Simulation summary

Crystal	Space group	Method	Result
Cs2CdVBr6	Fm-3m, no. 225	r²SCAN+U+rVV10	energy separation to the next valence band of the same spin 0.03 eV
knebelite (MnFeSiO4)	-	r²SCAN+U	energy separation to the next valence band of the same spin 0.03 eV
Li8Fe4O11	P1, no. 1	r²SCAN+U	energy separation to the next valence band of the same spin 0.04 eV
Pb2CoNpO8	Cmmm, no. 65	r²SCAN	energy separation to the next valence band of the same spin 0.12 eV
CsFeP2S7	C2, no. 5	r²SCAN+rVV10	energy separation to the next valence band of the same spin 0.02 eV
Cu2PdO4	P-1, no. 2	r²SCAN	energy separation to the next valence band of the same spin 0.37 eV
La7RuBr12	R-3, no. 148	r²SCAN+rVV10	energy separation to the next valence band of the same spin 0.14 eV
NaMnS2	Pmn21	r²SCAN	energy separation to the next valence band of the same spin 0.47 eV
K2CuPdF6	I4/mmm, no. 139	r²SCAN	energy separation to the next valence band of the same spin 0.52 eV
Sr3Mn2NbO9	P-3m1, no. 164	r²SCAN+U	energy separation to the next valence band of the same spin 1.06 eV
V5S8	C2/m	r²SCAN	energy separation to the next valence band of the same spin 0.33 eV
CmOI	P4/nmm, no. 129	r²SCAN+rVV10	energy separation to the next valence band of the same spin 0.00 eV
Cs2VBr4	I4/mmm, no. 139	r²SCAN+U+rVV10	energy separation to the next valence band of the same spin 0.00 eV
AmSiBO5	P31, no. 144	r²SCAN	energy separation to the next valence band of the same spin 0.00 eV; absolute energy difference between the majority- and minority-spin VBMs 1.70 eV
AgCuVO4	Pnma, no. 62	r²SCAN	energy separation to the next valence band of the same spin 0.00 eV
TlRu2(P2O7)2	P-1, no. 2	r²SCAN	energy separation to the next valence band of the same spin 0.01 eV
Ca2Mg2PuN4	C2/m, no. 12	r²SCAN	energy separation to the next valence band of the same spin 0.01 eV
Sc3US6	P21/m, no. 11	r²SCAN	energy separation to the next valence band of the same spin 0.00 eV
CsUOsO6	Imma, no. 74	r²SCAN	energy separation to the next valence band of the same spin 0.04 eV
RbFeS2	Immm	r²SCAN+rVV10	energy separation to the next valence band of the same spin 0.20 eV
Tl2BiPuSe4	P2/m, no. 10	r²SCAN+rVV10	energy separation to the next valence band of the same spin 0.00 eV
BaCeCl5	C2/c, no. 15	r²SCAN+U	energy separation to the next valence band of the same spin 0.00 eV; absolute energy difference between the majority- and minority-spin VBMs 1.39 eV
Cs2(O2)Br	C2/m, no. 12	r²SCAN+rVV10	energy separation to the next valence band of the same spin 0.45 eV
Rb2Ce2PaSe6	C2/m, no. 12	r²SCAN+rVV10	energy separation to the next valence band of the same spin 1.78 eV; absolute energy difference between the majority- and minority-spin VBMs 0.19 eV
CsKCuBr4	P21/m, no. 11	r²SCAN+rVV10	energy separation to the next valence band of the same spin 0.01 eV
Dy3NiGaS7	P63, no. 173	r²SCAN	energy separation to the next valence band of the same spin 0.00 eV
half-Heusler GdPdBi	-	r²SCAN+rVV10	energy separation to the next valence band of the same spin 0.00 eV
CsPdP2O7	C2, no. 5	r²SCAN	energy separation to the next valence band of the same spin 0.56 eV
Tl4AcNp3O12	Im-3m	r²SCAN	energy separation to the next valence band of the same spin 0.39 eV
KIn2WF8	C2/m	r²SCAN+U	energy separation to the next valence band of the same spin 1.05 eV
CaOs2O6	P-31m, no. 162	r²SCAN	energy separation to the next valence band of the same spin 0.00 eV
LiSrMnCl6	C2, no. 5	r²SCAN+U+rVV10	energy separation to the next valence band of the same spin 0.41 eV; absolute energy difference between the majority- and minority-spin VBMs 0.52 eV